With MS2, we obtain for Zn6Se5S [P31m] (remark: doubtful: it includes the strain energy of another functional's geometry) a formation energy referenced to the P63mc phases of ZnS and ZnSe of 4.027 meV/atom.